{"compound": "GaAl₂N₃", "space_group": "P3m1", "system": "4.5 GPa", "method": "r2SCAN", "lowest optical phonon at the zone centre (negative if imaginary) [cm⁻¹]": 149.4, "mean lattice thermal conductivity at 300 K [W/(m K)]": 159.1, "lattice thermal conductivity across the c axis at 300 K [W/(m K)]": 190.8, "lattice thermal conductivity along the c axis at 300 K [W/(m K)]": 95.81, "mean lattice thermal conductivity at 300 K with a single isotope of each element [W/(m K)]": 169.3}
{"compound": "RbNaLi2S2", "space_group": "P4mm", "method": "PBEsol", "lowest optical phonon at the zone centre (negative if imaginary) [cm⁻¹]": 86.12, "mean electronic relative permittivity": 3.851, "long-wavelength refractive index (mean over directions)": 1.962, "birefringence (extraordinary less ordinary index)": -0.023}
{"compound": "Cu₂ZrP₂", "space_group": "P3̄m1", "system": "ε = +4.5% along [0001], all other strain components zero", "method": "PBEsol", "lowest optical phonon at the zone centre (negative if imaginary) [cm⁻¹]": 105.0}
{"compound": "V₅Pt", "space_group": "C2/m", "method": "PBEsol", "lowest optical phonon at the zone centre (negative if imaginary) [cm⁻¹]": 145.4}